CaI$_{4}$Sr [P2/m, No. 10], -2% (100) biaxial strain by SevenNet-0+D3(BJ) (machine-learned potential) => lowest optical phonon frequency at Γ (imaginary shown as negative) 35.57 cm^-1
MoNiRu$_{2}$ [P$\bar{6}$m2, No. 187], under an applied pressure of 1.5 GPa by SevenNet-l3i5 (machine-learned potential) => cell volume per atom 13.6 Å3/atom
GaTaO4 [Cmmm], +3% uniaxial strain along [100], other dimensions held by G0W0+BSE => lowest direct exciton binding energy 0.434 eV, refractive index n at 589 nm with electron-hole interaction 2.264
ZrTiZnGa [I-4m2] by PBEsol+DMFT => highest long-lived on-site d-electron moment in the paramagnetic (PM) phase 0.328 Bohr magnetons, maximum instantaneous local moment of a d shell 1.684 Bohr magnetons, mass enhancement factor 1.200
MgSSeZn [R3m, No. 160], -1.5% (10$\bar{1}$0) biaxial strain by r²SCAN => cell volume per atom 22.4 Å3/atom
CLaMo$_{2}$Si$_{2}$ [P4/mmm, No. 123] by PET-OMAD-S (machine-learned potential) => cell volume per atom 16.0 Å3/atom
P$_{2}$ScZr [P4/mmm, No. 123] by BEEF-vdW => lowest optical phonon frequency at Γ (imaginary shown as negative) 133.7 cm^-1
La2Mn4AlGa3C2 [I4mm] by r²SCAN (remark: doubtful: the reference from which the result counts may be unsound) => mixing enthalpy with respect to P4/mmm LaMn$_{2}$Al$_{2}$C and P4/mmm LaMn$_{2}$Ga$_{2}$C -9.842 meV per atom
K$_{2}$NbO$_{6}$Ti [Fm$\bar{3}$m, No. 225] by MS0 => cell volume per atom 12.5 Å3/atom
HfTi2Ga [Pmmm, no. 47] by PBEsol => density 8.388 g/cm^3, mean nearest-neighbour distance 2.792 angstrom, a-axis lattice constant 3.010 angstrom, b lattice parameter 3.637 angstrom, lattice constant c 6.220 angstrom, mean Ga-site bond distance (CN = 12) 2.857 angstrom
PtSiTi [P6$_{3}$mc, No. 186], in the unit cell of TiCoSi by r²SCAN => mean nearest-neighbour distance 2.388 angstrom, mean Pt-site bond distance (CN = 7) 2.429 angstrom
CSi$_{3}$ [Imm2, No. 44], biaxially strained by -4.5% in the (001) plane, cell otherwise fixed by CHGNet 0.3.0 (machine-learned potential) (remark: without LO-TO splitting) => highest optical phonon frequency at Γ 872 cm^-1
CN$_{4}$Nb$_{3}$Ti$_{2}$ [P$\bar{6}$m2, No. 187] by PBEsol+DMFT => highest long-lived on-site d-electron moment in the paramagnetic (PM) phase 0.185 Bohr magnetons, maximum instantaneous local moment of a d shell 1.570 Bohr magnetons, mass enhancement factor 1.191
F$_{6}$In$_{2}$Ti [C2/m, No. 12], +3% shear deformation between [001] and [010] by TPSSh => computed minimum direct energy gap 2.194 eV
RuRhInSn [F-43m] by HISS => density of states N(E) averaged over approximately E$_{F}$ ± 0.2 eV 0.324 states/eV per atom, ⟨v$_{F}$⟩ 4.537 10⁵ m/s, VRH shear modulus G 68.34 GPa, Hill-averaged Young's modulus 183.8 GPa, C$_{11}$ 287.2 GPa, C$_{12}$ 151.6 GPa
As$_{2}$B$_{4}$PSb [Pmm2, No. 25], -0.5% (100) biaxial strain by PBEsol+D3(BJ) => cell volume per atom 13.6 Å3/atom
SSeZn$_{2}$ [I$\bar{4}$2d, No. 122] by PET-OMat-S (machine-learned potential) (remark: without LO-TO splitting) => highest optical phonon frequency at Γ 294 cm^-1
BaS$_{2}$Sc$_{2}$Se$_{2}$ [Cccm, No. 66] by MACE-MPA-0 (machine-learned potential) (remark: without LO-TO splitting) => highest optical phonon frequency at Γ 371 cm^-1
Te$_{4}$V [C2/c, No. 15] by r²SCAN => density of states N(E) averaged over approximately E$_{F}$ ± 0.4 eV 0.238 states/eV per atom, electron spin polarization in an energy window around E$_{F}$ -18.93 %, largest atomic spin magnetic moment 1.697 Bohr magnetons
MgCd2ZnTe4 [Pmm2] by vdW-DF-cx => hole conductivity effective mass (directional harmonic mean) 0.244 mₑ
GaPd$_{2}$Sc$_{3}$ [P4/mmm, No. 123] by PET-OMat-S (machine-learned potential) (remark: without LO-TO splitting) => highest optical phonon frequency at Γ 247 cm^-1
BaGaMg [P4/nmm, No. 129], in the unit cell of BaMgSi by AM05 => density of states N(E) averaged over approximately E$_{F}$ ± 0.2 eV 0.724 states/eV per atom
Hf3Pt2 [P-3m1] by PET-MAD-S 1.6 (machine-learned potential) => C$_{44}$ 15.21 GPa, Poisson's ratio (Hill) 0.433, longitudinal wave velocity of the polycrystalline aggregate 3.349 km s⁻¹, S-wave velocity of the polycrystalline material 1.149 km s⁻¹, Debye temperature (elastic) 141.4 K
CaInPd$_{2}$ [P4/mmm, No. 123] by mBEEF => density of states N(E) averaged over approximately E$_{F}$ ± 0.4 eV 0.337 states/eV per atom, mixing enthalpy with respect to Pm$\bar{3}$m CaPd and Pm$\bar{3}$m InPd -42.86 meV per atom